| compound | system | method | remark | IR intensity per cell with the field normal to the surface [km/mol] |
|---|---|---|---|---|
| OH-terminated α-cristobalite SiO$_2$(101) with 4.9 single Si-OH groups per nm² | band of the umbrella of CH3 bonded to O (3 modes per cell) at the reacting site after the step O-H* + Si(nPr)(OMe)3 → O-Si(OMe)3* + C3H8, 1.6 nm² cell | rev-vdW-DF2 | not checked against measurements; the product may have lower forms | 2.2 |